Relaxed structures from a DFT study of Sn at the coincidence interface of Ru(0001) with Ti-terminated TiN(111)

They can include metastable forms and reference structures, such as a clean host or a free molecule. Learned potentials proposed many of the starting structures, and made any amorphous part.

A periodic cell (N39Ru95SnTi52), relaxed in r2SCAN with the first 42 atoms held:
187
Lattice="10.8172 0 0 -5.4086 9.368 0 5.4086 -3.1227 22.3658" pbc="T T T"
N 11.245 -1.65 18.346
N 12.058 1.209 18.323
N 4.123 1.935 18.346
N 9.988 3.342 18.346
N 8.332 -2.351 18.398
N 14.12 -0.964 18.357
N 6.186 -0.238 18.398
N 9.146 0.509 18.357
N 7.038 2.648 18.37
N 2.091 4.081 18.357
N 4.997 4.837 18.37
N 7.913 5.509 18.37
N 0.021 6.216 18.398
Ti 4.906 -1.505 19.528
Ti 7.875 -0.608 19.528
Ti 10.822 0.037 19.503
Ti 2.873 0.724 19.503
Ti 5.772 1.468 19.542
Ti 11.661 2.865 19.503
Ti 6.649 4.332 19.535
Ti 9.567 5.004 19.542
Ti 1.758 5.74 19.528
Ti 4.608 6.523 19.542
Ti 12.869 -2.195 19.551
Ti 8.705 2.208 19.551
Ti 3.782 3.613 19.551
Ru 5.323 3.512 21.736
Ru 8.022 3.593 21.736
Ru 6.603 5.89 21.736
Ru 10.685 -1.152 21.754
Ru 13.416 -1.059 21.762
Ru 3.972 1.2 21.754
Ru 6.758 1.179 21.762
Ru 9.415 1.167 21.762
Ru 12.058 1.209 21.77
Ru 2.526 3.518 21.762
Ru 10.7 3.578 21.754
Ru 3.865 5.813 21.762
Ru 9.325 6.002 21.762
Ru 8.022 -1.197 21.864
Ru 5.342 -1.083 21.864
Ru 1.175 5.907 21.864
Ru 5.28 0.404 1.525
Ru 7.977 0.434 1.526
Ru 3.954 2.761 1.543
Ru 6.641 2.765 1.529
Ru 9.361 2.781 1.546
Ru -0.081 5.106 1.53
Ru 2.615 5.13 1.528
Ru 5.3 5.124 1.515
Ru 8.014 5.105 1.516
Ru -1.455 7.426 1.528
Ru 1.243 7.454 1.503
Ru 3.937 7.481 1.53
Ru 6.639 7.452 1.545
Ru 2.591 0.398 1.578
Ru 10.685 0.444 1.58
Ru 1.268 2.782 1.581
Ru 3.956 -0.378 3.645
Ru 6.646 -0.363 3.646
Ru 9.336 -0.355 3.645
Ru 5.305 1.975 3.637
Ru 7.999 1.99 3.636
Ru -1.452 4.341 3.646
Ru 3.953 4.334 3.642
Ru 6.651 4.332 3.631
Ru -2.81 6.666 3.636
Ru -0.099 6.669 3.646
Ru 2.593 6.678 3.644
Ru 5.286 6.674 3.638
Ru 1.235 -0.364 3.663
Ru -0.108 2.001 3.663
Ru 2.606 1.985 3.662
Ru 1.257 4.348 3.652
Ru 2.601 0.411 5.78
Ru 5.306 0.41 5.796
Ru 8 0.423 5.795
Ru 10.7 0.43 5.779
Ru 1.257 2.776 5.787
Ru 3.963 2.77 5.788
Ru 6.658 2.773 5.808
Ru 9.364 2.793 5.785
Ru -0.111 5.113 5.825
Ru 2.614 5.107 5.822
Ru 5.295 5.11 5.794
Ru 8.01 5.117 5.793
Ru -1.464 7.441 5.813
Ru 3.943 7.447 5.816
Ru 6.641 7.436 5.798
Ru 1.247 7.458 5.825
Ru 3.95 -0.369 7.903
Ru 12.042 -0.369 7.87
Ru 9.348 -0.349 7.902
Ru 2.624 1.968 7.861
Ru 5.301 1.956 7.863
Ru 8.051 1.992 7.858
Ru 10.716 2.011 7.865
Ru 1.262 4.326 7.912
Ru 3.971 4.299 7.936
Ru 9.347 4.347 7.946
Ru 6.661 4.359 7.883
Ru -0.11 6.675 7.937
Ru 2.6 6.655 7.94
Ru 5.286 6.651 7.917
Ru 7.982 6.669 7.919
Ru 6.661 -0.339 7.956
Ru 10.698 0.483 9.943
Ru 2.57 0.376 9.957
Ru 1.316 2.741 9.953
Ru 5.258 0.295 10.119
Ru 8.068 0.383 10.107
Ru 3.934 2.667 10.077
Sn 6.726 2.755 10.091
Ru 9.544 2.845 10.105
Ru -0.046 5.146 10.064
Ru 2.613 5.064 10.081
Ru 5.254 5.128 10.115
Ru 8.03 5.192 10.12
Ru -1.486 7.45 10.064
Ru 1.255 7.457 10.058
Ru 3.903 7.476 10.059
Ru 6.56 7.473 10.058
Ti 5.015 -1.441 12.341
Ti 7.878 -0.744 12.337
Ti 10.818 -0.09 12.296
Ti 2.975 0.795 12.309
Ti 8.702 2.142 12.305
Ti 0.737 2.928 12.314
Ti 3.732 3.658 12.306
Ti 9.518 5.056 12.299
Ti 1.637 5.795 12.336
Ti 4.583 6.466 12.303
Ti 7.529 7.212 12.3
Ti 5.8 1.436 12.362
Ti 6.634 4.389 12.357
N 12.51 -0.463 13.438
N 10.373 1.653 13.437
N 2.458 2.447 13.443
N 9.556 -1.209 13.482
N 4.576 0.247 13.504
N 7.46 0.945 13.503
N 5.385 3.155 13.477
N 8.3 3.83 13.477
N 0.39 4.581 13.484
N 3.306 5.321 13.498
N 6.256 6.029 13.483
N -1.645 6.73 13.497
N 1.238 7.45 13.522
Ti 12.055 1.208 14.637
Ti 11.236 -1.671 14.675
Ti 3.326 -0.949 14.672
Ti 6.221 -0.243 14.697
Ti 9.139 0.481 14.67
Ti 4.139 1.947 14.679
Ti 7.046 2.644 14.69
Ti 9.968 3.364 14.675
Ti 2.066 4.096 14.674
Ti 4.978 4.829 14.686
Ti 7.916 5.534 14.688
Ti 0 6.242 14.691
Ti 2.906 6.985 14.691
N 12.898 -2.155 15.918
N 4.982 -1.44 15.943
N 7.893 -0.712 15.943
N 10.81 0.01 15.901
N 2.901 0.734 15.903
N 5.805 1.453 15.929
N 8.719 2.163 15.915
N 11.636 2.888 15.902
N 3.732 3.624 15.918
N 6.647 4.333 15.923
N 9.564 5.04 15.929
N 1.659 5.775 15.941
N 4.576 6.503 15.929
Ti 6.649 -1.915 17.203
Ti 9.563 -1.188 17.172
Ti 12.483 -0.47 17.154
Ti 4.562 0.248 17.173
Ti 7.471 0.97 17.167
Ti 10.39 1.68 17.153
Ti 2.479 2.418 17.157
Ti 5.384 3.139 17.164
Ti 8.314 3.833 17.161
Ti 0.411 4.568 17.173
Ti 3.326 5.302 17.168
Ti 6.248 6.023 17.161
Ti 9.15 6.723 17.169

A periodic cell (N39Ru95SnTi52), relaxed in r2SCAN with the first 42 atoms held:
187
Lattice="10.8172 0 0 -5.4086 9.368 0 5.4086 -3.1227 22.3658" pbc="T T T"
N 11.245 -1.65 18.346
N 12.058 1.209 18.323
N 4.123 1.935 18.346
N 9.988 3.342 18.346
N 8.332 -2.351 18.398
N 14.12 -0.964 18.357
N 6.186 -0.238 18.398
N 9.146 0.509 18.357
N 7.038 2.648 18.37
N 2.091 4.081 18.357
N 4.997 4.837 18.37
N 7.913 5.509 18.37
N 0.021 6.216 18.398
Ti 4.906 -1.505 19.528
Ti 7.875 -0.608 19.528
Ti 10.822 0.037 19.503
Ti 2.873 0.724 19.503
Ti 5.772 1.468 19.542
Ti 11.661 2.865 19.503
Ti 6.649 4.332 19.535
Ti 9.567 5.004 19.542
Ti 1.758 5.74 19.528
Ti 4.608 6.523 19.542
Ti 12.869 -2.195 19.551
Ti 8.705 2.208 19.551
Ti 3.782 3.613 19.551
Ru 5.323 3.512 21.736
Ru 8.022 3.593 21.736
Ru 6.603 5.89 21.736
Ru 10.685 -1.152 21.754
Ru 13.416 -1.059 21.762
Ru 3.972 1.2 21.754
Ru 6.758 1.179 21.762
Ru 9.415 1.167 21.762
Ru 12.058 1.209 21.77
Ru 2.526 3.518 21.762
Ru 10.7 3.578 21.754
Ru 3.865 5.813 21.762
Ru 9.325 6.002 21.762
Ru 8.022 -1.197 21.864
Ru 5.342 -1.083 21.864
Ru 1.175 5.907 21.864
Ru 5.277 0.407 1.526
Ru 7.975 0.438 1.527
Ru 3.951 2.762 1.546
Ru 6.637 2.767 1.516
Ru 9.357 2.783 1.547
Ru -0.083 5.108 1.526
Ru 2.613 5.131 1.526
Ru 5.297 5.125 1.516
Ru 8.008 5.106 1.517
Ru -1.46 7.428 1.526
Ru 1.24 7.456 1.515
Ru 3.934 7.483 1.527
Ru 6.636 7.453 1.547
Ru 2.59 0.4 1.582
Ru 10.681 0.445 1.583
Ru 1.265 2.784 1.583
Ru 6.641 -0.355 3.639
Ru 5.298 1.983 3.637
Ru 7.993 1.998 3.636
Ru -1.461 4.34 3.638
Ru 3.951 4.333 3.636
Ru 6.646 4.332 3.633
Ru -2.822 6.667 3.636
Ru -0.109 6.673 3.639
Ru 2.59 6.681 3.638
Ru 5.285 6.675 3.638
Ru 1.23 -0.359 3.669
Ru 3.949 -0.372 3.654
Ru 9.33 -0.347 3.653
Ru -0.117 2.001 3.668
Ru 2.6 1.986 3.668
Ru 1.252 4.348 3.654
Ru 2.597 0.417 5.796
Ru 5.291 0.432 5.796
Ru 8 0.45 5.796
Ru 10.685 0.429 5.795
Ru 1.243 2.787 5.794
Ru 3.963 2.771 5.802
Ru 6.648 2.78 5.809
Ru 9.339 2.793 5.802
Ru -0.116 5.113 5.796
Ru 2.603 5.101 5.795
Ru 5.297 5.109 5.809
Ru 7.989 5.114 5.808
Ru 6.633 7.438 5.802
Ru -1.487 7.451 5.796
Ru 1.236 7.457 5.812
Ru 3.942 7.459 5.796
Ru 3.94 -0.37 7.918
Ru 12.031 -0.363 7.871
Ru 6.655 -0.322 7.883
Ru 9.33 -0.343 7.919
Ru 2.607 1.98 7.87
Ru 5.316 1.981 7.919
Ru 8.01 2.016 7.919
Ru 10.699 2.015 7.87
Ru 1.251 4.345 7.916
Ru 3.953 4.31 7.919
Ru 9.345 4.361 7.919
Ru -0.149 6.674 7.883
Ru 2.605 6.65 7.883
Ru 5.269 6.66 7.919
Ru 7.967 6.677 7.921
Ru 6.644 4.334 7.956
Ru 1.282 2.759 9.947
Ru 2.544 0.396 9.95
Ru 10.684 0.485 9.952
Ru 5.238 0.422 10.083
Ru 8.075 0.523 10.114
Ru 3.966 2.671 10.056
Ru 6.68 2.765 10.088
Ru 9.421 2.85 10.057
Ru 2.624 4.995 10.117
Ru -0.085 5.076 10.082
Ru 5.263 5.087 10.086
Ru 7.985 5.152 10.087
Ru -1.594 7.486 10.118
Sn 1.234 7.457 10.093
Ru 3.955 7.504 10.082
Ru 6.54 7.482 10.057
Ti 10.824 -0.097 12.301
Ti 2.994 0.786 12.3
Ti 5.843 1.485 12.297
Ti 8.696 2.147 12.306
Ti 0.735 2.933 12.3
Ti 3.743 3.653 12.307
Ti 6.653 4.331 12.294
Ti 9.521 5.052 12.299
Ti 4.593 6.455 12.299
Ti 7.52 7.192 12.307
Ti 4.989 -1.43 12.372
Ti 7.904 -0.72 12.372
Ti 1.654 5.772 12.371
N 12.517 -0.467 13.434
N 10.383 1.649 13.433
N 2.466 2.439 13.433
N 9.566 -1.212 13.493
N 4.588 0.258 13.494
N 7.471 0.951 13.505
N 5.395 3.151 13.472
N 8.301 3.831 13.472
N 0.393 4.579 13.493
N 3.316 5.311 13.504
N 6.258 6.008 13.472
N -1.65 6.728 13.505
N 1.243 7.454 13.529
Ti 12.061 1.209 14.631
Ti 11.238 -1.673 14.677
Ti 3.318 -0.95 14.681
Ti 6.226 -0.24 14.693
Ti 9.154 0.49 14.682
Ti 4.148 1.937 14.677
Ti 7.053 2.644 14.687
Ti 9.975 3.359 14.677
Ti 2.073 4.085 14.68
Ti 4.988 4.826 14.688
Ti 7.91 5.523 14.686
Ti 0.005 6.247 14.692
Ti 2.906 6.984 14.693
N 12.9 -2.159 15.918
N 4.986 -1.438 15.943
N 7.895 -0.711 15.943
N 10.818 0.007 15.902
N 2.903 0.734 15.902
N 5.807 1.452 15.927
N 8.723 2.164 15.917
N 11.639 2.884 15.901
N 3.737 3.619 15.917
N 6.65 4.331 15.923
N 9.566 5.04 15.927
N 1.662 5.774 15.943
N 4.579 6.501 15.927
Ti 6.65 -1.914 17.204
Ti 9.564 -1.189 17.172
Ti 12.484 -0.47 17.152
Ti 4.564 0.247 17.171
Ti 7.471 0.971 17.167
Ti 10.393 1.679 17.152
Ti 2.482 2.417 17.152
Ti 5.385 3.138 17.16
Ti 8.316 3.831 17.159
Ti 0.412 4.567 17.172
Ti 3.329 5.301 17.168
Ti 6.25 6.024 17.159
Ti 9.15 6.721 17.168

A periodic cell (N39Ru95SnTi52), relaxed in r2SCAN with the first 42 atoms held:
187
Lattice="10.8172 0 0 -5.4086 9.368 0 5.4086 -3.1227 22.3658" pbc="T T T"
N 11.245 -1.65 18.346
N 12.058 1.209 18.323
N 4.123 1.935 18.346
N 9.988 3.342 18.346
N 8.332 -2.351 18.398
N 14.12 -0.964 18.357
N 6.186 -0.238 18.398
N 9.146 0.509 18.357
N 7.038 2.648 18.37
N 2.091 4.081 18.357
N 4.997 4.837 18.37
N 7.913 5.509 18.37
N 0.021 6.216 18.398
Ti 4.906 -1.505 19.528
Ti 7.875 -0.608 19.528
Ti 10.822 0.037 19.503
Ti 2.873 0.724 19.503
Ti 5.772 1.468 19.542
Ti 11.661 2.865 19.503
Ti 6.649 4.332 19.535
Ti 9.567 5.004 19.542
Ti 1.758 5.74 19.528
Ti 4.608 6.523 19.542
Ti 12.869 -2.195 19.551
Ti 8.705 2.208 19.551
Ti 3.782 3.613 19.551
Ru 5.323 3.512 21.736
Ru 8.022 3.593 21.736
Ru 6.603 5.89 21.736
Ru 10.685 -1.152 21.754
Ru 13.416 -1.059 21.762
Ru 3.972 1.2 21.754
Ru 6.758 1.179 21.762
Ru 9.415 1.167 21.762
Ru 12.058 1.209 21.77
Ru 2.526 3.518 21.762
Ru 10.7 3.578 21.754
Ru 3.865 5.813 21.762
Ru 9.325 6.002 21.762
Ru 8.022 -1.197 21.864
Ru 5.342 -1.083 21.864
Ru 1.175 5.907 21.864
Ru 5.28 0.407 1.526
Ru 7.979 0.438 1.541
Ru 3.955 2.764 1.546
Ru 6.641 2.767 1.515
Ru 9.36 2.784 1.544
Ru -0.081 5.108 1.528
Ru 2.615 5.134 1.529
Ru 5.299 5.126 1.518
Ru 8.012 5.107 1.517
Ru -1.457 7.428 1.525
Ru 1.242 7.455 1.498
Ru 3.937 7.483 1.526
Ru 6.639 7.454 1.544
Ru 2.591 0.402 1.579
Ru 10.686 0.447 1.581
Ru 1.268 2.783 1.583
Ru 3.952 -0.37 3.646
Ru 6.646 -0.357 3.636
Ru 9.337 -0.348 3.645
Ru 5.304 1.983 3.642
Ru 7.998 2.001 3.638
Ru -1.454 4.347 3.638
Ru 3.953 4.338 3.643
Ru 6.649 4.337 3.635
Ru -2.814 6.668 3.636
Ru -0.101 6.671 3.637
Ru 2.594 6.682 3.645
Ru 5.29 6.674 3.64
Ru 1.237 -0.358 3.664
Ru -0.11 2.007 3.667
Ru 2.609 1.99 3.669
Ru 1.259 4.351 3.653
Ru 2.601 0.421 5.784
Ru 5.298 0.437 5.794
Ru 8.001 0.441 5.807
Ru 10.707 0.447 5.774
Ru 1.248 2.78 5.796
Ru 3.978 2.771 5.812
Ru 6.648 2.788 5.79
Ru 9.364 2.803 5.783
Ru -0.109 5.124 5.812
Ru 2.61 5.125 5.821
Ru 5.305 5.111 5.816
Ru 7.996 5.12 5.809
Ru -1.468 7.445 5.806
Ru 1.245 7.45 5.791
Ru 3.944 7.447 5.798
Ru 6.641 7.444 5.802
Ru 3.951 -0.364 7.888
Ru 6.639 -0.367 7.868
Ru 12.038 -0.357 7.865
Ru 9.379 -0.349 7.855
Ru 2.626 1.98 7.872
Ru 5.337 1.978 7.931
Ru 8.032 2.049 7.869
Ru 10.704 2.023 7.894
Ru 1.261 4.339 7.905
Ru 3.961 4.312 7.927
Ru 6.654 4.332 7.946
Ru 9.353 4.361 7.925
Ru -0.113 6.688 7.925
Ru 5.283 6.667 7.926
Ru 7.976 6.683 7.927
Ru 2.594 6.681 7.953
Ru 2.579 0.385 9.932
Ru 10.794 0.515 10.016
Ru 1.321 2.774 9.96
Ru -0.029 5.159 10.047
Ru 5.231 0.356 10.092
Sn 8.027 0.516 10.065
Ru 3.989 2.663 10.067
Ru 6.652 2.835 10.122
Ru 9.495 2.928 10.107
Ru 2.607 5.108 10.068
Ru 5.285 5.095 10.086
Ru 7.984 5.154 10.088
Ru 1.213 7.403 10.08
Ru 3.913 7.447 10.104
Ru -1.474 7.462 10.071
Ru 6.537 7.506 10.065
Ti 5.011 -1.426 12.34
Ti 10.817 -0.105 12.331
Ti 2.974 0.792 12.297
Ti 5.815 1.503 12.299
Ti 8.701 2.174 12.332
Ti 0.719 2.913 12.306
Ti 3.725 3.654 12.292
Ti 6.648 4.336 12.313
Ti 9.521 5.06 12.286
Ti 1.635 5.789 12.337
Ti 4.592 6.442 12.302
Ti 7.525 7.19 12.29
Ti 7.887 -0.797 12.426
N 12.512 -0.472 13.436
N 2.456 2.438 13.437
N 9.558 -1.23 13.507
N 4.579 0.259 13.486
N 7.454 0.941 13.49
N 10.374 1.643 13.455
N 5.381 3.153 13.473
N 8.303 3.836 13.476
N 0.388 4.577 13.479
N 3.307 5.31 13.499
N 6.263 6.013 13.474
N -1.646 6.728 13.494
N 1.233 7.442 13.532
Ti 12.053 1.206 14.641
Ti 11.23 -1.683 14.679
Ti 3.321 -0.956 14.668
Ti 6.218 -0.232 14.694
Ti 9.138 0.484 14.684
Ti 4.139 1.938 14.674
Ti 7.049 2.63 14.68
Ti 9.972 3.364 14.679
Ti 2.066 4.087 14.669
Ti 4.983 4.822 14.685
Ti 7.914 5.525 14.682
Ti -0.001 6.244 14.687
Ti 2.905 6.967 14.709
N 12.9 -2.159 15.916
N 4.982 -1.438 15.94
N 7.89 -0.713 15.946
N 10.813 0.004 15.905
N 2.901 0.731 15.901
N 5.802 1.453 15.927
N 8.718 2.162 15.917
N 11.639 2.885 15.902
N 3.732 3.619 15.915
N 6.649 4.329 15.92
N 9.563 5.041 15.929
N 1.656 5.768 15.944
N 4.579 6.495 15.933
Ti 6.647 -1.914 17.204
Ti 9.563 -1.188 17.174
Ti 12.484 -0.471 17.154
Ti 4.56 0.246 17.171
Ti 7.468 0.97 17.17
Ti 10.391 1.678 17.154
Ti 2.48 2.418 17.155
Ti 5.383 3.138 17.161
Ti 8.311 3.831 17.158
Ti 0.412 4.567 17.171
Ti 3.328 5.299 17.166
Ti 6.248 6.022 17.161
Ti 9.15 6.721 17.166

A periodic cell (N39Ru95SnTi52), relaxed in r2SCAN with the first 42 atoms held:
187
Lattice="10.8172 0 0 -5.4086 9.368 0 5.4086 -3.1227 22.3658" pbc="T T T"
N 11.245 -1.65 18.346
N 12.058 1.209 18.323
N 4.123 1.935 18.346
N 9.988 3.342 18.346
N 8.332 -2.351 18.398
N 14.12 -0.964 18.357
N 6.186 -0.238 18.398
N 9.146 0.509 18.357
N 7.038 2.648 18.37
N 2.091 4.081 18.357
N 4.997 4.837 18.37
N 7.913 5.509 18.37
N 0.021 6.216 18.398
Ti 4.906 -1.505 19.528
Ti 7.875 -0.608 19.528
Ti 10.822 0.037 19.503
Ti 2.873 0.724 19.503
Ti 5.772 1.468 19.542
Ti 11.661 2.865 19.503
Ti 6.649 4.332 19.535
Ti 9.567 5.004 19.542
Ti 1.758 5.74 19.528
Ti 4.608 6.523 19.542
Ti 12.869 -2.195 19.551
Ti 8.705 2.208 19.551
Ti 3.782 3.613 19.551
Ru 5.323 3.512 21.736
Ru 8.022 3.593 21.736
Ru 6.603 5.89 21.736
Ru 10.685 -1.152 21.754
Ru 13.416 -1.059 21.762
Ru 3.972 1.2 21.754
Ru 6.758 1.179 21.762
Ru 9.415 1.167 21.762
Ru 12.058 1.209 21.77
Ru 2.526 3.518 21.762
Ru 10.7 3.578 21.754
Ru 3.865 5.813 21.762
Ru 9.325 6.002 21.762
Ru 8.022 -1.197 21.864
Ru 5.342 -1.083 21.864
Ru 1.175 5.907 21.864
Ru 5.273 0.406 1.53
Ru 7.967 0.436 1.524
Ru 3.946 2.763 1.548
Ru 6.631 2.765 1.518
Ru 9.351 2.782 1.544
Ru -0.09 5.107 1.525
Ru 2.607 5.132 1.526
Ru 5.292 5.124 1.516
Ru 8.004 5.105 1.517
Ru -1.465 7.428 1.528
Ru 1.233 7.456 1.499
Ru 3.929 7.481 1.542
Ru 6.63 7.452 1.545
Ru 2.582 0.4 1.582
Ru 10.677 0.444 1.58
Ru 1.26 2.782 1.581
Ru 6.627 -0.357 3.647
Ru 9.317 -0.346 3.645
Ru 5.288 1.978 3.646
Ru 7.978 1.995 3.633
Ru -1.472 4.342 3.636
Ru 1.241 4.345 3.646
Ru 3.938 4.333 3.643
Ru 6.638 4.329 3.632
Ru -2.828 6.669 3.638
Ru -0.121 6.673 3.641
Ru 2.575 6.682 3.635
Ru 5.275 6.672 3.64
Ru 1.218 -0.359 3.666
Ru 3.94 -0.37 3.651
Ru -0.127 2.005 3.663
Ru 2.593 1.985 3.671
Ru 2.569 0.41 5.796
Ru 5.287 0.423 5.828
Ru 7.964 0.447 5.792
Ru 10.682 0.436 5.773
Ru 1.226 2.781 5.785
Ru 3.946 2.776 5.815
Ru 6.634 2.781 5.812
Ru 9.322 2.794 5.8
Ru -0.135 5.122 5.803
Ru 2.586 5.103 5.793
Ru 5.28 5.093 5.792
Ru 7.973 5.118 5.807
Ru -1.493 7.449 5.814
Ru 6.624 7.447 5.79
Ru 1.208 7.464 5.793
Ru 3.915 7.457 5.809
Ru 3.911 -0.359 7.915
Ru 11.992 -0.364 7.883
Ru 9.315 -0.308 7.865
Ru 2.588 1.969 7.87
Ru 5.296 1.984 7.931
Ru 7.992 2.011 7.914
Ru 10.674 2.016 7.855
Ru 1.231 4.34 7.893
Ru 3.93 4.32 7.944
Ru 6.621 4.334 7.949
Ru 9.319 4.362 7.922
Ru 2.537 6.643 7.865
Ru 5.266 6.634 7.865
Ru -0.148 6.681 7.927
Ru 7.942 6.683 7.919
Ru 6.642 -0.353 7.96
Ru 1.264 2.75 9.92
Ru 2.5 0.384 9.972
Ru 10.683 0.565 10.005
Ru -0.072 5.141 10.047
Ru 5.262 0.352 10.074
Ru 7.934 0.524 10.115
Ru 3.933 2.672 10.062
Ru 6.676 2.788 10.089
Ru 9.388 2.843 10.057
Ru 2.537 4.982 10.136
Ru 5.264 5.016 10.131
Ru 7.94 5.158 10.086
Ru -1.528 7.466 10.065
Ru 1.107 7.458 10.094
Sn 3.838 7.485 10.064
Ru 6.566 7.478 10.072
Ti 5.021 -1.422 12.344
Ti 10.864 -0.08 12.322
Ti 2.999 0.799 12.306
Ti 5.849 1.486 12.29
Ti 8.709 2.144 12.302
Ti 0.746 2.933 12.29
Ti 3.753 3.653 12.308
Ti 6.668 4.32 12.31
Ti 9.527 5.051 12.279
Ti 1.646 5.808 12.335
Ti 7.538 7.197 12.302
Ti 7.883 -0.718 12.36
Ti 4.635 6.404 12.396
N 12.536 -0.466 13.446
N 10.396 1.654 13.441
N 2.472 2.447 13.435
N 9.575 -1.21 13.475
N 4.598 0.261 13.487
N 7.473 0.949 13.507
N 5.402 3.145 13.478
N 8.316 3.825 13.47
N 0.401 4.587 13.475
N 3.315 5.311 13.511
N 6.284 6.005 13.487
N -1.633 6.725 13.492
N 1.245 7.461 13.526
Ti 12.071 1.214 14.64
Ti 11.244 -1.672 14.686
Ti 3.335 -0.951 14.672
Ti 6.228 -0.231 14.694
Ti 9.161 0.475 14.667
Ti 4.158 1.935 14.679
Ti 7.06 2.639 14.687
Ti 9.982 3.362 14.673
Ti 2.083 4.1 14.669
Ti 4.998 4.817 14.702
Ti 7.919 5.522 14.681
Ti 0.005 6.247 14.684
Ti 2.914 6.989 14.698
N 12.909 -2.158 15.917
N 4.99 -1.438 15.941
N 7.9 -0.71 15.941
N 10.821 0.008 15.904
N 2.91 0.732 15.903
N 5.812 1.454 15.93
N 8.73 2.161 15.912
N 11.645 2.889 15.9
N 3.737 3.618 15.92
N 6.66 4.328 15.929
N 9.573 5.04 15.925
N 1.664 5.776 15.941
N 4.585 6.5 15.932
Ti 6.651 -1.915 17.202
Ti 9.567 -1.188 17.174
Ti 12.488 -0.468 17.154
Ti 4.564 0.248 17.172
Ti 7.474 0.97 17.164
Ti 10.393 1.679 17.153
Ti 2.483 2.418 17.155
Ti 5.388 3.137 17.162
Ti 8.319 3.833 17.16
Ti 0.416 4.566 17.169
Ti 3.331 5.302 17.168
Ti 6.253 6.023 17.162
Ti 9.154 6.721 17.167
